Ir migration by the interstitial mechanism in V2AlC (P63/mmc) was studied in r²SCAN, where its magnetic moment of Ir at the transition state equals 0 μ_B, its saddle-point relaxation volume equals 19.0 Å³, its shortest Ir–Al separation in the transition-state geometry equals 2.21 Å and its shortest Ir–V separation in the transition-state geometry equals 2.56 Å.